DFT results

r2SCAN+rVV10 gives K₂NaPtGe₄ in Pmmn a density of 4.63 g/cc, an energy relative to competing phases of 54 meV/atom, an energy of cohesion of 3.45 eV atom⁻¹ and a N(EF) of 0.28 per eV per atom.
r2SCAN+rVV10 gives Rb₂BrCl in P2₁/m a density of 3.47 g/cc and an energy of cohesion of 3.22 eV atom⁻¹.
r2SCAN meta-GGA predicts that TlScO₂ in Pmmn has a density of 6.98 g/cc.
r2SCAN meta-GGA gives Li₃Sr₂Cu₂N₃ in Cmmm a density of 4.08 g/cc, an energy relative to competing phases of 31 meV/atom and an energy of cohesion of 3.54 eV atom⁻¹.
DFT (PBE) predicts that CeRuGa₂ in Cmcm has a density of 8.37 g/cc, an energy relative to competing phases of -11 meV/atom, an energy of cohesion of 4.70 eV atom⁻¹ and a N(EF) of 0.61 per eV per atom.
r2SCAN+rVV10 gives OsZn₂H₆ in Fm-3m a density of 7.98 g/cc, an energy relative to competing phases of 53 meV/atom and an energy of cohesion of 2.85 eV atom⁻¹.
r2SCAN+rVV10 gives Y₂CoTe₆ in Amm2 a density of 6.72 g/cc, an energy relative to competing phases of 179 meV/atom, an energy of cohesion of 4.02 eV atom⁻¹ and a N(EF) of 0.29 per eV per atom.
r2SCAN+rVV10 gives antimony selenide iodide (SbSeI) in C2/m a density of 5.34 g/cc and an energy of cohesion of 2.66 eV atom⁻¹. Measurements on SbSeI (Pnma) find a density of 5.88 g/cm³ (298 K, X-ray).